non-crystalline InGaZnO$_4$ formed by cooling at 270 kelvin per picosecond, metal with a share of the trapped electrons at interstitial H (charge -1; with two electrons trapped on metals) | LAK ΔSCF on r²SCAN geometries (remark: not checked against measurements; a learned potential made the glass; some sites may ionize in a larger cell; some sites aren't minima in HSE06; some sites include a lasting rearrangement of the glass; most sites are probably less stable than at charge +1) | In 3d XPS BE shift variability between sites where the probed atom is In (1 SD, n = 35) 0.26 eV
amorphous In-Ga-Zn oxide (In:Ga:Zn = 4:1:1), nearest metal to an H on metal at an O vacancy holding one H (charge +1) | HSE06 ΔSCF on r²SCAN geometries (remark: not checked against measurements; a learned potential made the glass; some sites include a lasting rearrangement of the glass) | In 3d XPS BE shift variability between sites where the probed atom is In (1 SD, n = 8) 0.20 eV